Simulation summary

When LaRuBN (#129) is calculated with r2SCAN meta-GGA, the phonon-induced electrical resistivity in the c direction at 300 K is 147.8 μΩ cm and the electronic MFP λ$_{e}$ (T = 300 K) is 4.253 nm. When Mn10PbSi (C2/m) is calculated with r2SCAN meta-GGA, the average volume per atom is 15 Å^3/atom. We ran r2SCAN+SOC on Au$_{2}$InGaSe$_{4}$ (#121) and found that its average volume per atom is 26 Å^3/atom. When Y$_{3}$NiAl$_{5}$ (#189) is calculated with GGA-PBEsol, the B$_{0}$ is 87 GPa. We ran r2SCAN meta-GGA on Ca$_{2}$La$_{4}$CoNi$_{3}$ (#8) (+2% biaxial strain in the (001) plane) and found that its DOS near E$_{F}$ (about ±0.2 eV) is 0.830 states/eV per atom, its energy relative to the unstrained structure is 4.816 meV atom⁻¹ and its direction-averaged in-plane stress σ$_{ip}$ (positive for tension) is 1.358 GPa. When ZrCoSi$_{2}$ (#166) is calculated with r2SCAN meta-GGA, the resistivity–mean free path product in the basal plane is 9.595 10⁻¹⁶ Ω m² and the ρ$_{0λ}$ along c is 17.17 10⁻¹⁶ Ω m². We ran B3LYP on CdAl$_{2}$Te$_{4}$ (#111) (on the lattice of ZnAl2Te4) and found that its computed band-gap energy is 2.6 eV. We ran TM on HfCoCuSi$_{2}$ (#119) and found that its E$_{f}$ is -0.6 eV per atom. We ran HSE06 hybrid DFT on Ba$_{2}$Pb$_{2}$As$_{2}$O (#139) and found that its average volume per atom is 29 Å^3/atom. We ran HSE06 hybrid DFT on RhAl$_{4}$ (#166) and found that its computed band-gap energy is 0.0 eV. When Cd$_{4}$Hg$_{2}$S$_{3}$TeSe$_{2}$ (#8) is calculated with PET-OMAD-S (machine-learned potential), the E$_{f}$ is -0.4 eV per atom. When NaRhSe$_{2}$ (#160) is calculated with r2SCAN meta-GGA, the average volume per atom is 22 Å^3/atom. We ran r2SCAN meta-GGA on Ga$_{3}$Bi$_{3}$TeSe$_{5}$ (#8) (remark: doubtful: the gap is so narrow that the bands may be inverted) and found that its direction-averaged hole mass m$_{h}$ (harmonic mean) is 0.202 m0. We ran RPA@r2SCAN on LiRhSe$_{2}$ (#164) and found that its E$_{f}$ is -0.8 eV per atom. We ran vdW-DF3-opt1 on BSi2P (I-42d) (at 2 GPa) and found that its average volume per atom is 15 Å^3/atom. When ZrAuCl$_{6}$ (#2) (-3% biaxial strain in the (010) plane) is calculated with r2SCAN+D3(BJ), the DOS near E$_{F}$ (about ±0.2 eV) is 0.568 states/eV per atom, the energy relative to the unstrained structure is 10.90 meV atom⁻¹ and the direction-averaged in-plane stress σ$_{ip}$ (positive for tension) is -2.391 GPa. Experiment gives Ta2O5 (phase not stated) a band gap of 4.0 eV (approximate). When ditantalum pentoxide (#65) is calculated with HSE06 hybrid DFT, the computed band-gap energy is 3.7 eV. When L10 NiFe (P4/mmm) is calculated with DFT-LDA, the lowest ω$_{opt}$(Γ) (< 0 if imaginary) is 215.1 1/cm. We ran PET-OMAD-S (machine-learned potential) on BaLi$_{2}$Se$_{2}$ (#139) and found that its elastic tensor component C$_{44}$ is 20.41 GPa, its Poisson's ratio (Voigt–Reuss–Hill average) is 0.248, its isotropic aggregate V$_{P}$ is 3.885 km/s, its transverse elastic wave velocity in the polycrystal is 2.249 km/s and its Debye characteristic temperature from elastic data is 263.9 K. When VTiSi (I4/mmm) is calculated with GGA-PBEsol (remark: doubtful), the intraband plasma frequency ω$_{p}$ (isotropic average) is 3.705 eV and the intraband plasma energy for polarisation parallel to the c axis is 2.893 eV. We ran HSE06 hybrid DFT on CdCo$_{2}$P$_{2}$ (#139) and found that its B$_{0}$ is 179 GPa. When GeSb$_{2}$STe$_{3}$ (#160) is calculated with DFT-LDA (remark: doubtful: it includes the strain energy of another functional's geometry), the E$_{f}$ is -0.2 eV per atom. When Rb$_{2}$InAlS$_{4}$ (#10) is calculated with SCAN, the computed lowest direct band-gap energy E$_{dir}$ is 2.475 eV. We ran AM05 on Sn$_{2}$Cd$_{3}$STe$_{4}$ (#160) (remark: doubtful: it includes the strain energy of another functional's geometry) and found that its E$_{f}$ is -0.3 eV per atom.